HSE06 hybrid DFT gives L10 IrMn in P4/mmm (+3.6% shear deformation between [110] and [001]) a magnetic moment per atom of 0.00 μB/atom.

HSE06 hybrid DFT gives SrNi2F6 in P-31m a magnetic moment per atom of 0.44 μB/atom.